The reaction [C4H10O3Si]H* + RuO4 → [C4H10O3Si]RuO3(OH)* at a full inhibitor layer of butyltrihydroxysilane (bound by Si(nBu)(OH)3 → SiC4H11O3* + H*; 2.8 per nm²), less one molecule per cell, on SiOCH, modeled as methylated amorphous SiO₂ with 2.8 Si-CH₃ and 1.4 OH per nm² (at a gas pressure of 10 Pa, in a 1.45 nm² simulation cell) was studied in transition-state theory on HSE06-D3(BJ)//r2SCAN+rVV10 (remark: not checked against measurements; an unconfirmed saddle; one patch of a glass that a learned potential made; the slab may have a lower form; with estimated vibrations), where its log10 of the forward rate constant from the adsorbed state (s⁻¹) at 250 °C equals -3.3. A surface In atom (bonded to 4 O, and to C of the adsorbate; 1.3 Å below the adsorbate-free surface's top heavy atom) beside intact adsorbed MgCp2 on amorphous InGaZnO₄ bearing 6.9 OH groups per square nanometer (0.86 nm⁻² coverage) was studied in HSE06 ΔSCF on r2SCAN+rVV10 geometries (remark: its lab check passed, but had no case like this; one small patch, and a learned potential made the glass; the surface is metastable, as it has a lower form; partly dissociated, with a bond stretched by over 18%; its calibration, in a metal, may not carry over; a bond of the surface opens), where its In 3d5/2 BE (vs. E_vac of the adsorbate-free surface, one-point calibration to experiment) equals 449.42 eV. A W atom (in Cl4W; bonded to 4 Cl, and to 3 Ru of the surface) of the adsorbed product of the step WCl5 → WCl4* + Cl* on Ru(0001) (clean surface) (0.99 nm⁻² coverage) was studied in RPBE ΔSCF on r2SCAN+rVV10 geometries (remark: its lab check passed, but had no case like this; its calibration, in a metal, may not carry over; the product may have lower forms; less sure for a transition metal in a compound), where its W 4f7/2 XPS peak position on a Fermi-referenced binding-energy scale calibrated with one measured line equals 32.15 eV. Within HSE06-D3(BJ)//r2SCAN+rVV10, the reaction O-H* + Hf(MeCp)2Me2 → O-Hf(MeCp)Me2* + MeCpH (Hf(MeCp)2Me2 = dimethylbis(methylcyclopentadienyl)hafnium) on amorphous HfO₂ surface bearing 6.7 OH groups per nm² (1.19 nm² of surface per supercell) (remark: r2SCAN+rVV10 missed its lab check on barriers; a lower path may exist; crowded by its periodic images; one patch of a glass that a learned potential made) is found to have a reaction barrier from the adsorbed state of 1.54 eV and a transition-state energy referenced to the reactants at infinite separation of -0.17 eV. Within HSE, Ge incorporated on the Al sublattice in alpha-aluminium oxide (space group R3̄c, #167) (most stable geometry for each charge state) (remark: not checked against measurements) is found to have a relaxation volume ΔV_rel of the +1 charge state, Fermi energy at the valence band edge of 1.7 Å³, a defect relaxation volume in charge state +1 at E_F = E_CBM of 9.9 Å³, a change in formation energy per unit tensile biaxial strain in the (001) plane for charge state +1 with the Fermi level at the valence band maximum of 39 meV/% and a formation energy change per unit tensile strain under [100] uniaxial stress, q = +1, E_F at the valence band maximum of 14 meV/%. a single Co adatom on one layer of pseudomorphic W on Mo(110) was studied in r2SCAN+rVV10 (remark: functionals disagree on its spin; the added element's arrangement is assumed), where its d_TS(ad–W), shortest, lowest-barrier hop equals 2.40 Å, its perpendicular height at the transition state for the most favourable hop, referenced to the clean surface's highest atom equals 1.93 Å, its Bader charge at the transition state for the most favourable hop equals -0.11 e and its magnitude of the Hirshfeld atomic spin population N↑ − N↓ of the adatom at the easiest hop's saddle point equals 1.98 μ_B. The band of the Si-N stretch of NH bonded to Mo and Si (mixed with the Mo-N stretch of NH bonded to Mo and Si; motion of the slab's own bonds; one mode per cell) at the reacting site after the step N-H* + MoO2Cl2 → N-MoO2Cl* + HCl on silicon (100)-(2×1) surface with one NH₂ group and one hydrogen atom per dimer and the groups lined up on one side of the row (computational cell 1.2 nm² in area) was studied in rev-vdW-DF2 (remark: not checked against measurements; the product may have lower forms), where its absolute IR intensity A per cell (E-field perpendicular to the surface) equals 0.3 km/mol.